Computed values

r²SCAN gives Au5Zn (P4/mmm) a states at the Fermi level per eV per atom of its element (Au 5d) of 0.079 and a states at the Fermi level per eV per atom of its element (Zn 3d) of 0.006.